With RPBE, we obtain for Mn substituting for Si at the coincidence interface of C54 TiSi2(001) with Ru(0001) (one solute atom per 0.79 nm², matched at 1:3 surface cells, rotated by 29.9°, Ru strained by 2% and 1.4%, with a the shortest axis and c the longest) (remark: not checked against measurements; an idealized interface, with no sites tried inside the Ru) a solute binding energy at the most stable site relative to a substitutional site in bulk TiSi2, negative if bound of -0.72 eV.